1. Co12Si18H [Amm2], no spin: DFT (r2SCAN) density ρ 5.33 g/cm3, atomization energy per atom 4.87 eV atom⁻¹, D(E$_F$) 0.346 per eV per atom
2. Rh$_5$Mg$_2$SiB$_2$ [#127]: DFT (r2SCAN) density ρ 8.23 g/cm3, energy relative to competing phases -101 meV/atom, atomization energy per atom 5.52 eV atom⁻¹, D(E$_F$) 0.18 per eV per atom
3. Al$_2$CoF$_9$ [#164]: DFT (r2SCAN) density ρ 3.18 g/cm3, energy relative to competing phases 39 meV/atom, atomization energy per atom 4.91 eV atom⁻¹
4. Ga$_2$ZrMg [#123]: DFT (r2SCAN) density ρ 5.93 g/cm3, energy relative to competing phases 8 meV/atom, atomization energy per atom 3.75 eV atom⁻¹, D(E$_F$) 0.27 per eV per atom
5. MnCoGa [P3m1]: DFT (r2SCAN) density ρ 8.25 g/cm3, energy relative to competing phases 67 meV/atom, atomization energy per atom 3.79 eV atom⁻¹, D(E$_F$) 0.48 per eV per atom
6. Zr$_2$As$_3$Se [#129]: DFT (r2SCAN) density ρ 6.88 g/cm3, energy relative to competing phases 48 meV/atom, atomization energy per atom 4.82 eV atom⁻¹, D(E$_F$) 0.32 per eV per atom
7. La8Ir8O23(CO) [Pm], no spin: DFT (r2SCAN) density ρ 9.83 g/cm3, atomization energy per atom 6.12 eV atom⁻¹
8. SnBa$_3$N [#74]: DFT (r2SCAN) density ρ 5.25 g/cm3, energy relative to competing phases 63 meV/atom, atomization energy per atom 3.50 eV atom⁻¹, D(E$_F$) 0.64 per eV per atom
9. neodymium orthotantalate [#15]: DFT (r2SCAN) density ρ 8.11 g/cm3, energy relative to competing phases -63 meV/atom
10. Pd2Zn5 [C2/c]: DFT (r2SCAN) density ρ 9.12 g/cm3, energy relative to competing phases 33 meV/atom, atomization energy per atom 2.60 eV atom⁻¹, D(E$_F$) 0.28 per eV per atom
11. Ge2Sb2Se5 [P-3m1]: r2SCAN+rVV10 density ρ 5.80 g/cm3, energy relative to competing phases 41 meV/atom, atomization energy per atom 3.24 eV atom⁻¹
12. AgVI3 [R-3]: r2SCAN+U+rVV10 density ρ 5.61 g/cm3, energy relative to competing phases 24 meV/atom
13. Pd$_6$MgSb [#225]: DFT (r2SCAN) density ρ 10.41 g/cm3, energy relative to competing phases -10 meV/atom, atomization energy per atom 4.07 eV atom⁻¹, D(E$_F$) 0.45 per eV per atom
14. Mg4Hg11CoS16 [I-42m]: r2SCAN+rVV10 density ρ 6.16 g/cm3, energy relative to competing phases 62 meV/atom, atomization energy per atom 2.74 eV atom⁻¹
15. Ir$_5$La$_7$ [#12]: r2SCAN+rVV10 density ρ 9.80 g/cm3, energy relative to competing phases 44 meV/atom, atomization energy per atom 6.30 eV atom⁻¹, D(E$_F$) 0.57 per eV per atom
16. NbCoLaCaO$_6$ [#7]: r2SCAN+U density ρ 5.71 g/cm3, energy relative to competing phases -6 meV/atom